We ran one-shot HSE06 on r²SCAN+rVV10 orbitals and geometries on a free-standing (001) film of 6 cation layers cut from antipolar orthorhombic (Pbca) ZrO2 (indexed on a 10.1 × 5.3 × 5.1 Å cell, bare, doped with 1 Ti for Zr per 53 Å² cell, dopants in the middle layers) (remark: not checked against measurements) and found that its solution energy (taking up rutile TiO2 and giving off monoclinic ZrO2) is 0.595 eV per Ti.